With DFT (r2SCAN), we obtain for Fe5Ru4Ge3 (space group I4/mmm, tetragonal) a density of 9.76 g/cm³, an energy above competing phases of 18 meV/atom, a cohesive energy of 5.18 eV/atom and a states at Fermi level of 0.52 per eV per atom. With r2SCAN+rVV10, we obtain for BaMn2As2 (space group I4/mmm) a volume of 22.9 Å³ per atom.